Crystal	Case	Method	Remark	PKa at 25 °C
reaction [TaCl2(OH)4]⁻(aq) ⇌ [TaOCl2(OH)3]²⁻(aq) + H⁺(aq)	-	r2SCAN-D4/SMD//B3LYP-D4 with no outer waters and a literature proton hydration energy	the same calculation in ωB97M-V/SMD missed its lab check; the method's mean absolute error on like measurements is 4.0 log units	6.6
acid dissociation equilibrium C4H7NO4 ⇌ H⁺ + C4H6NO4⁻ in aqueous solution	ligand, in any protonation state: iminodiacetate	ωB97M-V/SMD//B3LYP-D4 with 12 explicit outer waters plus a DLPNO-CCSD(T) correction found without them	the method's mean absolute error on like measurements is 1.0 log units	4.8